First-principles data

formula & space group & system & method & substitution energy [eV] \\
\hline
Hf4ZnN3 & P63/mmc & C substituting for N (site 2 of 2), 1 in 18 & PET-MAD-S 1.6 (machine-learned potential) & 1.14 \\